Calculated properties

ScIrAu2 (P4/mmm)
functional: DFT-LDA
near-Fermi-level density of states (DOS, window half-width ≈ 0.4 eV): 0.197 states/eV per atom

Ti5Se4 (I4/m), Bi substituting for Ti (7-fold site), 20% Bi
functional: r2SCAN meta-GGA
near-Fermi-level density of states (DOS, window half-width ≈ 0.4 eV): 0.702 states/eV per atom

HfNbSn2S8 (P3m1), bismuth at the tin position (site 2 of 2), 1 in 6
functional: HSE06+D3(BJ)
near-Fermi-level density of states (DOS, window half-width ≈ 0.4 eV): 0.203 states/eV per atom

Ba5In2Sn (Fmmm), gallium at the tin position, 1 in 4
functional: DFT (PBEsol)
near-Fermi-level density of states (DOS, window half-width ≈ 0.4 eV): 1.077 states/eV per atom

LaIr2Ge2 (P4/nmm)
functional: DFT (PBEsol)
near-Fermi-level density of states (DOS, window half-width ≈ 0.4 eV): 0.540 states/eV per atom

CaW2B6 (Immm), neutral interstitial nitrogen, 27-atom cell
functional: r2SCAN meta-GGA
near-Fermi-level density of states (DOS, window half-width ≈ 0.4 eV): 0.253 states/eV per atom

LaAg2Al2 (Fmmm)
functional: TM
near-Fermi-level density of states (DOS, window half-width ≈ 0.4 eV): 0.598 states/eV per atom

Ca2PtNi3 (R-3m), strontium at the calcium position, 1 in 8
functional: MS-B86bl
near-Fermi-level density of states (DOS, window half-width ≈ 0.4 eV): 0.764 states/eV per atom

ordered WReS0.5Se3.5 (P1), neutral antisite tungsten on the selenium sublattice (site 3 of 7), 24-atom cell
functional: r2SCAN meta-GGA
remark: doubtful: the cells may differ in a second way, such as a distortion that only some of them made, so their differences needn't come from the stated change
near-Fermi-level density of states (DOS, window half-width ≈ 0.4 eV): 0.370 states/eV per atom

ordered Ge2.5Si1.5C3 (P1), neutral antisite silicon on the carbon sublattice (site 4 of 6), 28-atom cell
functional: r2SCAN meta-GGA
near-Fermi-level density of states (DOS, window half-width ≈ 0.4 eV): 0.093 states/eV per atom

TaNb2ReS8 (Imm2), selenium at the sulfur position (site 3 of 4), 1 in 16
functional: r²SCAN+D3(BJ)
remark: doubtful: the cells may differ in a second way, such as a distortion that only some of them made, so their differences needn't come from the stated change
near-Fermi-level density of states (DOS, window half-width ≈ 0.4 eV): 0.346 states/eV per atom

HfRhCuZn (F-43m), niobium at the hafnium position, 1 in 8
functional: DFT (PBEsol)
near-Fermi-level density of states (DOS, window half-width ≈ 0.4 eV): 0.651 states/eV per atom

Cu3BiS4 (I-42m), neutral Bi vacancy, 32-atom cell
functional: vdW-DF3-opt1
near-Fermi-level density of states (DOS, window half-width ≈ 0.4 eV): 0.705 states/eV per atom

TiVS4 (I4_1md)
functional: MS-PBEl
near-Fermi-level density of states (DOS, window half-width ≈ 0.4 eV): 0.594 states/eV per atom

TiWCN (P3), vanadium at the titanium position (site 3 of 3), 1 in 9
functional: r2SCAN meta-GGA
near-Fermi-level density of states (DOS, window half-width ≈ 0.4 eV): 0.323 states/eV per atom

Ca2YCu2 (P4/mbm), neutral vacancy on the yttrium sublattice, 30-atom cell
functional: vdW-DF-C09
near-Fermi-level density of states (DOS, window half-width ≈ 0.4 eV): 0.762 states/eV per atom

NiV2S4 (P-1), titanium at the vanadium position, 1 in 10
functional: r2SCAN meta-GGA
near-Fermi-level density of states (DOS, window half-width ≈ 0.4 eV): 0.676 states/eV per atom

Y2Rh3PdIn2 (P3m1), neutral antisite indium on the palladium sublattice, 32-atom cell
functional: r2SCAN meta-GGA
near-Fermi-level density of states (DOS, window half-width ≈ 0.4 eV): 0.555 states/eV per atom

TiFeSi (Pnma), neutral vacancy on the iron sublattice, 24-atom cell
functional: HSEsol
near-Fermi-level density of states (DOS, window half-width ≈ 0.4 eV): 0.296 states/eV per atom

RuNi2Cu3 (Pm)
functional: r2SCAN meta-GGA
near-Fermi-level density of states (DOS, window half-width ≈ 0.4 eV): 0.957 states/eV per atom

ordered SrRhGe0.5Si0.5 (P4mm), calcium at the strontium position (next to 4 Rh and 4 Si), 1 in 8
functional: PBEsol+U
near-Fermi-level density of states (DOS, window half-width ≈ 0.4 eV): 0.520 states/eV per atom

Hf4ZrTiN6 (P-1), Cl substituting for N (next to 6 Hf), 1 in 12
functional: HISS
near-Fermi-level density of states (DOS, window half-width ≈ 0.4 eV): 0.267 states/eV per atom

InAu2Sb (P-6m2), neutral antisite indium on the antimony sublattice, 32-atom cell
functional: WC
near-Fermi-level density of states (DOS, window half-width ≈ 0.4 eV): 0.322 states/eV per atom

NaBa3Ta2O9 (P-3m1)
functional: r2SCAN meta-GGA
near-Fermi-level density of states (DOS, window half-width ≈ 0.4 eV): 0.641 states/eV per atom